DFT results

Compound & Symmetry & Case & observed & Method & Remark & E_vac − E_F [eV] \\
\hline
bcc elemental tantalum & - & (001)-oriented surface, d_slab = 4.9 Å & work function = 4.15 eV (single crystal, (001) face) & DFT-HSE06 & - & 3.68 \\
Ca2Cu2Ga & Immm & (100) surface, 8.5 Å film & - & DFT-PBEsol & - & 3.19 \\
tetragonal CoPt2Ni & I4/mmm & (100)-oriented surface, d_slab = 9.4 Å & - & DFT-r2SCAN & - & 5.08 \\
monoclinic TaWS3Se & Pm & atomically thin sheet, 2 layers thick & - & HSE12+SOC & doubtful & 5.73 \\
monoclinic Pt3Sn4 & C2/m & (001)-oriented surface, d_slab = 5.4 Å & - & DFT-r2SCAN & - & 4.58 \\
SrMgPd & - & (100)-oriented film, approximately 8 Å thick & - & SCAN+rVV10 & - & 3.68 \\
TaW6 & - & (10-10)-oriented film, approximately 10 Å thick, {541} in cubic notation & - & HISS & - & 4.74 \\
tetragonal LaZnAs2 & P4/nmm & (100)-oriented surface, d_slab = 6.1 Å & - & DFT-r2SCAN & - & 3.97 \\
orthorhombic La2IrPd & Amm2 & (010)-oriented surface, d_slab = 7.9 Å & - & DFT-PBEsol & - & 2.80 \\
tetragonal AgAl8 & I4/mmm & (100)-oriented surface, d_slab = 12.8 Å & - & TM & - & 4.20 \\
monoclinic Cu2InSi & P2_1/m & (001)-oriented surface, d_slab = 12.5 Å & - & N12 & - & 3.53 \\
TaPd6Cu5 & - & (010)-oriented film, ~12 Å thick ({110} of the parent tetragonal lattice) & - & DFT-PBEsol & - & 4.72 \\